Calculated properties

| formula | system | functional | remark | wavenumber of the stiffest harmonic H mode [1/cm] | QTAIM charge of H [e] |
|---|---|---|---|---|---|
| interstitial H in amorphous InGaZnO4 | charge -1, with H bonded to Zn at 1.70 Å, Ga at 1.86 Å, and 2.43 Å from the nearest O | r2SCAN meta-GGA | a learned potential made the glass; this method's wavenumbers just missed their lab check | 1375 | -0.46 |